Computed values

Crystal & Case & Method & Remark & Result \\
\hline
amorphous Ga-Zn-O with Ga:Zn = 1:1 & Ga atom (bonded to 4 O at 1.82 to 1.90 Å), quenched sample no. 5, free of defects & LAK on r2SCAN geometries & such values missed their lab check; a learned potential made the glass & C_Q(⁷¹Ga) 11.0 MHz \\
amorphous Ga-Zn-O with Ga:Zn = 1:2 & Ga atom (bonded to 4 O; 3.84 Å from the defect) at an O vacancy (charge 0; the missing O was bonded to 1 Ga and 3 Zn; nearest metals Zn at 1.5 Å, Ga at 1.7 Å, Zn at 2.2 Å, Zn at 2.2 Å and Zn at 3.3 Å) & LAK on r2SCAN geometries & such values missed their lab check; a learned potential made the glass & C_Q(⁷¹Ga) 13.4 MHz \\
amorphous mixed oxide of indium, gallium and zinc in the atomic proportions 2:3:1 & Ga atom (bonded to 4 O at 1.83 to 1.88 Å) (the 2nd highest in coupling of 5 such), quenched sample no. 3, free of defects & r2SCAN with semicore states & such values missed their lab check; a learned potential made the glass & C_Q(⁷¹Ga) 15.8 MHz \\
amorphous mixed oxide of indium, gallium and zinc in the atomic proportions 3:2:1 & Ga atom (bonded to 4 O at 1.86 to 1.91 Å), quenched sample no. 5, free of defects & LAK on r2SCAN geometries & such values missed their lab check; a learned potential made the glass & C_Q(⁷¹Ga) 13.0 MHz \\
amorphous Ga-Zn-O with Ga:Zn = 5:1 & Ga atom (with a share of the trapped electrons; neighbours O at 1.85, 1.94, 2.01 and 2.19 Å; nearest metal Ga at 2.49 Å; 1.51 Å from the defect) at an O vacancy (charge 0; the missing O was bonded to 3 Ga; nearest metals Ga at 1.5 Å, Ga at 1.5 Å, Ga at 2.0 Å, Ga at 3.2 Å and Zn at 3.3 Å) & r²SCAN & such values missed their lab check; a learned potential made the glass & C_Q(⁷¹Ga) -29.1 MHz; electric field gradient asymmetry parameter 0.41 \\
amorphous In-Ga-O with In:Ga = 1:5 & Ga atom (neighbours O at 1.90, 1.90, 1.95 and 2.05 Å; H at 1.66 Å; nearest metal Ga at 2.86 Å; 1.66 Å from the defect) at an O vacancy holding two H (charge 0; as two H on metals; the missing O was bonded to 3 Ga; nearest metals Ga at 2.0 Å, Ga at 2.1 Å, Ga at 2.5 Å, Ga at 3.4 Å and In at 3.5 Å) & r²SCAN & such values missed their lab check; a learned potential made the glass; the sign means little, as η is near 1 & C_Q(⁷¹Ga) 10.5 MHz; electric field gradient asymmetry parameter 0.99 \\
amorphous Ga-Zn-O with Ga:Zn = 2:1 & Ga atom (bonded to 4 O at 1.82 to 1.90 Å), quenched sample no. 8, free of defects & LAK on r2SCAN geometries & such values missed their lab check; a learned potential made the glass & C_Q(⁷¹Ga) 14.8 MHz \\
amorphous mixed oxide of indium, gallium and zinc in the atomic proportions 1:2:1 & Ga atom (bonded to 4 O; 3.08 Å from the defect) at an O vacancy holding one H (charge -1; as H on metal; the missing O was bonded to 1 In and 2 Ga; nearest metals Ga at 1.9 Å, Ga at 1.9 Å, Zn at 3.0 Å, Ga at 3.1 Å and Ga at 3.2 Å) & LAK on r2SCAN geometries & such values missed their lab check; a learned potential made the glass; it may ionize in a larger cell; metals trap two of the electrons, and in HSE06 such forms are almost never as stable as charge +1; includes a lasting rearrangement of the glass & C_Q(⁷¹Ga) 16.7 MHz \\
amorphous In-Ga-O with In:Ga = 1:2 & Ga atom (bonded to 4 O at 1.83 to 1.87 Å), quenched sample no. 8, free of defects & LAK on r2SCAN geometries & such values missed their lab check; a learned potential made the glass & C_Q(⁷¹Ga) -12.0 MHz \\
non-crystalline InGaZnO4 & Ga atom (bonded to 4 O; 3.19 Å from the defect) at an O vacancy (charge +2; the missing O was bonded to 1 In, 1 Ga and 2 Zn; nearest metals Zn at 1.9 Å, Ga at 2.0 Å, Zn at 2.4 Å, In at 2.5 Å and Ga at 3.2 Å) & LAK on r2SCAN geometries & such values missed their lab check; a learned potential made the glass & C_Q(⁷¹Ga) 10.3 MHz \\
amorphous Ga2O3 & Ga atom (bonded to 5 O at 1.86 to 2.02 Å), defect-free, quenched sample 6 & r2SCAN with semicore states & such values missed their lab check; a learned potential made the glass & C_Q(⁷¹Ga) -13.0 MHz \\
amorphous mixed oxide of indium, gallium and zinc in the atomic proportions 1:1:4 & Ga atom (neighbours O at 1.83, 1.85 and 1.87 Å; H at 1.63 Å; nearest metal Zn at 2.97 Å; 1.63 Å from the defect) at an O vacancy holding two H (charge 0; as two H on metals; the missing O was bonded to 1 In, 1 Ga and 2 Zn; nearest metals Ga at 1.8 Å, Zn at 2.1 Å, In at 2.4 Å, Zn at 2.6 Å and Ga at 3.3 Å) & HSE06 on r2SCAN geometries & such values missed their lab check; a learned potential made the glass; the sign means little, as η is near 1 & C_Q(⁷¹Ga) -6.6 MHz; electric field gradient asymmetry parameter 0.81 \\
amorphous In-Ga-O with In:Ga = 2:1 & Ga atom (bonded to 5 O at 1.90 to 2.10 Å), quenched sample no. 5, free of defects & LAK on r2SCAN geometries & such values missed their lab check; a learned potential made the glass & C_Q(⁷¹Ga) 10.7 MHz \\
amorphous mixed oxide of indium, gallium and zinc in the atomic proportions 2:1:2 & Ga atom (bonded to 4 O; 3.25 Å from the defect) at an O vacancy (charge +2; the missing O was bonded to 1 In, 1 Ga and 1 Zn; nearest metals Ga at 1.9 Å, Zn at 2.0 Å, In at 2.6 Å, Ga at 3.3 Å and Ga at 3.3 Å) & LAK on r2SCAN geometries & such values missed their lab check; a learned potential made the glass; includes a lasting rearrangement of the glass & C_Q(⁷¹Ga) 17.1 MHz \\
amorphous In-Ga oxide (In:Ga = 1:1) & Ga atom (bonded to 4 O; 3.99 Å from the defect) at interstitial H (charge -1; as H on metal; nearest metals In at 1.8 Å, In at 2.0 Å, Ga at 3.1 Å, Ga at 3.5 Å and Ga at 3.7 Å) & r²SCAN & such values missed their lab check; a learned potential made the glass; usually not the lowest form at this charge; the sign means little, as η is near 1 & C_Q(⁷¹Ga) 10.4 MHz; electric field gradient asymmetry parameter 0.92 \\
amorphous mixed oxide of indium, gallium and zinc in the atomic proportions 1:1:2 & Ga atom (bonded to 4 O; 3.24 Å from the defect) at an O vacancy holding one H (charge +1; as H on metal; the missing O was bonded to 1 Ga and 2 Zn; nearest metals Ga at 1.9 Å, Zn at 1.9 Å, Zn at 2.5 Å, Ga at 3.3 Å and Zn at 3.4 Å) & LAK on r2SCAN geometries & such values missed their lab check; a learned potential made the glass & C_Q(⁷¹Ga) -4.7 MHz \\